DFT results

Task: estimate the MACE-MPA-0 (machine-learned potential) result for a neutral N vacancy (next to 1 In and 5 Sc) in InSc₃N₄ (space group Cmmm, No. 65) (pure-element reservoirs, 32-atom supercell).
Answer: E_f 3.32 eV